Simulation summary

With r2SCAN+rVV10, we obtain for a shorted capacitor of wurtzite Al0.67Sc0.33N (0001) between Al(111) electrodes (8 cation planes thick, ordered alloy with zigzag chains of the rarer cation, fcc Al strained to fit the film, abrupt single-domain model, polarized from bottom to top, with one N vacancy in the layer of cation plane 4 from the bottom, one per 55 Å², neutral cell, planes counted from the interface that the polarization points away from) (remark: not checked against measurements; an electrode reconstructed) an out-of-plane polar offset Δz(cation–anion) at cation plane 7 of 0.53 Å and an out-of-plane polar offset Δz(cation–anion) at cation plane 8 of 0.58 Å.

Calculations on (0001)-oriented wurtzite Al₀.₆₇Sc₀.₃₃N sandwiched between bottom Pt(111) and top Pd(111) in short circuit (8 cation planes thick, ordered alloy with zigzag chains of the rarer cation, fcc Pt and fcc Pd strained to fit the film, abrupt single-domain model, polarized toward the top interface, planes counted from the interface that the polarization points away from) with r2SCAN+rVV10 (remark: not checked against measurements) yield an out-of-plane polar offset Δz(cation–anion) at cation plane 7 of 0.50 Å and an out-of-plane polar offset Δz(cation–anion) at cation plane 8 of 0.55 Å.

With r2SCAN+rVV10, we obtain for a short-circuited capacitor of tetragonal P4mm PbTiO₃ (001) between a SrO-terminated SrRuO₃(001) bottom electrode and a SrO-terminated SrMoO₃(001) top electrode (17 cation planes thick, ending in TiO2, cubic perovskite SrRuO3 and cubic perovskite SrMoO3 strained to fit the film, abrupt single-domain model, polarized away from the top interface, planes counted from the interface that the polarization points away from) (remark: not checked against measurements) an out-of-plane polar offset Δz(cation–anion) at cation plane 7 of 0.26 Å, an out-of-plane polar offset Δz(cation–anion) at cation plane 8 of 0.33 Å, an out-of-plane polar offset Δz(cation–anion) at cation plane 9 of 0.26 Å, an out-of-plane polar offset Δz(cation–anion) at cation plane 10 of 0.33 Å, an out-of-plane polar offset Δz(cation–anion) at cation plane 11 of 0.26 Å and an out-of-plane polar offset Δz(cation–anion) at cation plane 12 of 0.33 Å.

Calculations on a short-circuited metal-insulator-metal stack (metal: Mo(110), insulator: wurtzite Al₀.₆₇Sc₀.₃₃N(0001)) (8 cation planes thick, ordered alloy with zigzag chains of the rarer cation, bcc Mo strained to fit the film, abrupt single-domain model, polarized from bottom to top, with one N vacancy in the outermost layer at the bottom interface, one per 83 Å², neutral cell, planes counted from the interface that the polarization points away from) with r2SCAN+rVV10 (remark: not checked against measurements) yield an out-of-plane polar offset Δz(cation–anion) at cation plane 7 of 0.52 Å and an out-of-plane polar offset Δz(cation–anion) at cation plane 8 of 0.55 Å.

With r2SCAN+rVV10, we obtain for a short-circuited Pt(001)/BaTiO₃(001)/Pt(001) capacitor with a tetragonal P4mm film (thickness 17 cation planes, BaO termination, fcc Pt electrodes matched to the film, ideal abrupt single-domain, top-interface outermost cation layer fully replaced by Pb, P away from the top interface, planes counted from the top interface (the one P points away from)) (remark: not checked against measurements) an out-of-plane polar offset Δz(cation–anion) at cation plane 7 of 0.14 Å, an out-of-plane polar offset Δz(cation–anion) at cation plane 8 of 0.15 Å, an out-of-plane polar offset Δz(cation–anion) at cation plane 9 of 0.14 Å, an out-of-plane polar offset Δz(cation–anion) at cation plane 10 of 0.15 Å, an out-of-plane polar offset Δz(cation–anion) at cation plane 11 of 0.14 Å and an out-of-plane polar offset Δz(cation–anion) at cation plane 12 of 0.15 Å.

With r2SCAN+rVV10, we obtain for a shorted capacitor of wurtzite Al0.67Sc0.33N (0001) between W(110) electrodes (10 cation planes thick, ordered alloy with zigzag chains of the rarer cation, bcc W strained to fit the film, abrupt single-domain model, planes counted from the interface that the polarization points away from) (remark: not checked against measurements) an out-of-plane polar offset Δz(cation–anion) at cation plane 7 of 0.52 Å, an out-of-plane polar offset Δz(cation–anion) at cation plane 8 of 0.52 Å, an out-of-plane polar offset Δz(cation–anion) at cation plane 9 of 0.51 Å and an out-of-plane polar offset Δz(cation–anion) at cation plane 10 of 0.55 Å.